First-principles data

the reaction Mo(N(CH3)2)3(NH)* + H* → Mo(N(CH3)2)2(NH)* + HN(CH3)2* on Mo/N-terminated β-Mo2N(001) was studied in harmonic transition-state theory on RPBE//rev-vdW-DF2 (remark: the saddle is only one stage's, and another may be higher; DFT didn't follow the whole path), where its 200 °C forward rate constant per site at unit coverages, log10(k/s⁻¹) equals -3.0, its 300 °C forward rate constant per site at unit coverages, log10(k/s⁻¹) equals -0.4, its 400 °C forward rate constant per site at unit coverages, log10(k/s⁻¹) equals 1.5 and its log10 kb (s⁻¹ per site, unit coverages) at 300 °C equals 2.7.

interstitial N in a stack of monoclinic HfO2(010) between TiN(001) electrodes with 7.5 more O per nm² (in the electrode's outer plane at interface 1, 9.4×10¹³ per cm²) was studied in LAK (remark: one site in one model), where its net atomic charge of N from Bader analysis equals -1.00 e.

gaseous WOCl3(PMe3) (name: trichlorooxo(trimethylphosphine)tungsten) was studied in ωB97M-V//ωB97X-D3(BJ) (remark: not checked against measurements), where its ionization energy (adiabatic) equals 7.52 eV.

Experiment gives ZnSe (F-43m) a defect level below the conduction band of 21 meV (for Li, donor, interstitial) and a defect level below the conduction band of 26 meV (for Li, interstitial donor). Within DD-RSH-CAM + a hydrogenic model with r2SCAN's band mass, Li at an interstitial site in zincblende zinc selenide (remark: a lower state may be missing; this method missed its lab check) is found to have a (+/0) CTL above the VBM of 3.06 eV and a (+/0) CTL below the CBM of 0.02 eV.

(cyclopentadienyl)tris(dimethylamido)hafnium adsorbed on a full inhibitor layer of butanoic acid (bound by nPrCOOH + OH* → C4H7O2* + H2O; 5.0 per nm²) on a-HfO2 with an OH site density of 6.7 sites/nm² (cell footprint 1.19 nm²) was studied in r2SCAN+rVV10 (remark: not checked against measurements; one patch of a glass that a learned potential made), where its E_ads of the molecule (negative = bound) equals -0.79 eV.

Within optB86b-vdW, a 3-layer stack of WSi2N4 in AbBcBbA BcCaCcB CaAbAaC stacking (stacking listed bottom to top, anions in uppercase) (remark: not checked against measurements) is found to have a mean on-site electrostatic potential of layer 2 with respect to that of layer 1 (layers labeled from the bottom) of 141.8 mV and a mean on-site electrostatic potential of layer 3 with respect to that of layer 2 (layers labeled from the bottom) of 137.3 mV.

Within LAK ΔSCF on r2SCAN geometries, an In atom (with a share of the trapped electrons; neighbours O at 2.18, 2.19, 2.22, 2.25 and 2.32 Å; nearest metal In at 2.86 Å; 4.14 Å from the defect) at interstitial H (charge -1; as a hydroxyl; nearest metals Ga at 2.3 Å, In at 2.4 Å, In at 2.4 Å, Zn at 2.5 Å and Ga at 2.5 Å) in In-Ga-Zn oxide (amorphous, 2:2:1 metal atomic ratio) (remark: not checked against measurements; a learned potential made the glass; it may ionize in a larger cell; metals trap two of the electrons, and in HSE06 such forms are almost never as stable as charge +1; without the cell's charged background, about 0.2 eV higher per unit of positive charge) is found to have an EB(In 3d) − ⟨EB(In 3d, defect-free film)⟩ of -0.77 eV.

Within PBEsol ΔSCF on r2SCAN+rVV10 geometries, a surface O atom (bonded to 2 Al, and to O of the adsorbate; 2.0 Å below the adsorbate-free surface's top heavy atom) beside adsorbed atomic O on am-Al2O3 with a surface F concentration of 7.2 at./nm² (0.90 nm⁻² coverage) (remark: its lab check passed, but had no case like this; one small patch, and a learned potential made the glass; the surface is metastable, as it has a lower form; a bond of the surface opens) is found to have an O 1s binding energy (referenced to the vacuum level of the adsorbate-free surface, calibrated to one measured line) of 539.62 eV and an O 1s relative binding energy (substrate line set to zero) of 1.88 eV.

An O atom (neighbours Zn at 2.01 Å (which has 4 O), Zn at 2.02 Å (4 O), Zn at 2.05 Å (4 O), Zn at 2.07 Å (4 O); 1.93 Å from the defect) at an O vacancy (charge +2; the missing O was bonded to 4 Zn; nearest metals Zn at 2.0 Å, Zn at 2.1 Å, Zn at 2.2 Å, Zn at 2.8 Å and Zn at 3.3 Å) in In-Ga-Zn oxide (amorphous, 1:1:4 metal atomic ratio) was studied in LAK with a full core hole on r2SCAN geometries (remark: such values missed their lab check; a learned potential made the glass), where its O K-edge XAS onset shift vs. the same atom in the defect-free structure equals -0.28 eV and its E_centroid(with defect) − E_centroid(without defect) for the same atom's O K-edge absorption equals 0.03 eV.

O interstitial defect in amorphous InGaZnO4 (at a site where it rests at charge 0 as a peroxide ion, with O bonded to In at 2.15 Å, Ga at 2.20 Å, In at 2.30 Å, and O bonded to Ga at 1.95 Å, Zn at 2.13 Å, Fermi level at the conduction band minimum, against ½O2) was studied in HSE06 (relaxed in HSE06) (remark: a learned potential made the glass; not checked against measurements, and a related check on crystals missed; one site in one model), where its defect formation energy, q = 0 equals 0.89 eV.

A substitutional C impurity at the Zr site in m-zirconia (charge state 0, optimized geometry with off-center C, similar to an interstitial-vacancy complex) was studied in DFT (r2SCAN), where its off-centre shift of carbon relative to the lattice site equals 1.32 Å.

the gas-phase dissociation AlMe(NH2) → Al(NH2) + CH3 was studied in CCSD(T)//ωB97X-D3(BJ) (remark: not checked against measurements), where its energy required to break the bond at T = 0 K equals 1.62 eV.

Within DD-RSH-CAM, a substitutional Sb impurity at the Sr site in orthorhombic strontium bismuth tantalate [Cmc2_1, no. 36] (remark: this charge state isn't settled) is found to have a distance between Sb and its nearest neighbor O in the +3 charge state of 1.96 Å, a Sb off-site displacement, q = +3 of 0.66 Å, a distance between Sb and its nearest neighbor O in the +1 charge state of 2.02 Å and a Sb off-site displacement, q = +1 of 0.59 Å.

Within PBEsol on r2SCAN+rVV10 geometries, anatase TiO2:Ga,Mo (2 Ga and 1 Mo at Ti sites, 8-formula-unit cell) (configuration: lowest energy found, stress: zero, space group: Cm, axes: ideal anatase with a ≤ b) (remark: this method missed its lab check) is found to have an optical dielectric constant ε_opt (E ∥ a) of 6.23, a high-frequency dielectric constant along b of 6.17 and an optical permittivity ε∞ along c of 5.92.

One H2 molecule in OSG (SiCOH) with one methyl group per Si atom (modeled as Si22C22O33H66) (at the minimum-energy site of one simulation cell, centre 2.46 Å from the closest atom of the guest-free glass, closest contact H···H = 2.63 Å) was studied in rev-vdW-DF2 on r2SCAN+rVV10 geometries (remark: not checked against measurements; the glass is a bond-switching model), where its binding energy of the dissolved species in the host (free gas as zero, negative if bound) equals -0.12 eV.

Within DFT (r2SCAN), Co at the Σ11 (113)[1-10] symmetric tilt grain boundary in fcc Rh (substituting for Rh 1.3 Å from the boundary plane, one solute atom per 0.84 nm²) (remark: this method missed its lab check) is found to have a segregation energy ΔE_seg from a bulk Rh substitutional site (negative if bound) of -0.09 eV.

A Zn atom (bonded to 3 O; 3.07 Å from the defect) at an O vacancy (charge +2; the missing O was bonded to 1 In and 2 Ga; nearest metals In at 2.2 Å, Ga at 3.0 Å, Ga at 3.0 Å, Zn at 3.1 Å and Ga at 3.4 Å) in In-Ga-Zn oxide (amorphous, 1:1:2 metal atomic ratio) was studied in DFT (r2SCAN) (remark: not checked against measurements; a learned potential made the glass; without the cell's charged background, about 0.2 eV higher per unit of positive charge; with the core hole its sign may differ), where its Zn 1s binding energy shift in the initial-state approximation, relative to the Zn mean in the pristine film equals 0.84 eV and its change in the atom's initial-state Zn 1s binding energy on introducing the defect equals 0.23 eV.

A substitutional Ga impurity at the Si site in alpha-quartz silica (total magnetic moment 2 μB for q = +1 and 1 μB for q = 0, metastable configuration at q = 0) was studied in DFT (r2SCAN) (remark: one charge would lose its carrier to a band; this method missed its lab check), where its (+/0) CTL above the VBM equals -0.18 eV and its (+/0) CTL below the CBM equals 6.79 eV.

Within DFT (PBEsol), Be-Sn co-doped wurtzite GaN with 12.5% Be and 12.5% Sn on the cation sites (stress-free, Ga36Be6Sn6N48 SQS supercell, one configuration) (remark: not checked against measurements) is found to have an a-axis lattice parameter of 3.182 Å and a c of 5.169 Å.

Within DFT (r2SCAN), layered hexagonal GaN alloyed with Mg and Hf (16.7% and 16.7% of the cation sublattice, respectively), flat layers imposed (stress-free, Ga32Mg8Hf8N48 SQS supercell, one configuration) (remark: not checked against measurements) is found to have a total energy difference with respect to the wurtzite phase of 240.9 meV per formula unit.

one Ag atom on free-standing monolayer 1H-WSe2 with a vacancy of one W and all its six Se neighbours (where it lands) was studied in r2SCAN+rVV10 (remark: this method missed its lab check), where its out-of-plane distance from the center plane of the sheet equals 0.00 Å.

Trimethylgallium adsorbed on a full inhibitor layer of aniline (bound by aniline → C6H6N* + ½ H2; 2.6 per nm²) on bare Mo(110) (1.54 nm² cell) was studied in transition-state theory on rev-vdW-DF2//r2SCAN+rVV10 (remark: not checked against measurements; with estimated vibrations), where its Arrhenius activation energy of molecular desorption at 250 °C equals 0.48 eV, its log10 of the molecular desorption rate constant in s⁻¹ at 150 °C equals 10.3, its log10 of the molecular desorption rate constant in s⁻¹ at 250 °C equals 11.4 and its log10 of the molecular desorption rate constant in s⁻¹ at 350 °C equals 12.2.

An O atom (bonded to 2 Si at 1.61 to 1.62 Å with an angle of 150°; 2.3 Å from the defect's centre; 6.5 Å into the amorphous SiO2 from the interface) at an O vacancy (charge +1; spin moment 1 μB; 5.9 Å into the amorphous SiO2 from the interface) in a stack of amorphous SiO2 with an amorphous Al2O3 overlayer was studied in PBEsol ΔSCF on HSE06 geometries (remark: atoms' shifts narrowly missed their lab check; one small model of the interface), where its initial-state component of the O 1s CLS vs. the same atom in the defect-free cell equals 0.97 eV and its final-state term of ΔEB(O 1s) relative to the same atom in the defect-free model equals -0.27 eV.

Within ωB97M-V//PBE0-D3(BJ), the gas-phase reaction Pt(CO)3(NMe3) → Pt(CO)2(NMe3) + CO (remark: not checked against measurements) is found to have a DH_298 (bond dissociation enthalpy) of 58.9 kJ/mol, a reaction free energy at 298 K and 1 bar of 11 kJ/mol, a reaction free energy at 500 K and 1 bar of -24 kJ/mol and a reaction free energy at 700 K and 1 bar of -58 kJ/mol.